formula & symmetry & system & theory & remark & charge-state +2 relaxation volume, Fermi level pinned to the valence band edge [Å³] & relaxation volume in charge state +2 with the Fermi level at the conduction band minimum [Å³] & formation energy shift per percent of tensile biaxial (001) strain, q = +2, at E$_F$ = E$_V$ [meV/%] & minimum ∂E$_{form}$/∂ε over orientations, uniaxial tension along [100] with lateral relaxation, charge state +2, Fermi level at E$_v$ [meV/%] & strain coefficient of the formation energy (tension positive) for uniaxial loading along [100] with free lateral relaxation, most positive over orientations, charge +2, Fermi level at E$_V$ [meV/%] \\
\hline
4H-silicon carbide & P6$_3$mc, #186 & C$_{Si}$-F$_{C}$, ground-state structure at each charge state q & DFT-r2SCAN & not checked against measurements & -3.6 & -2.8 & -10 & -56 & 101 \\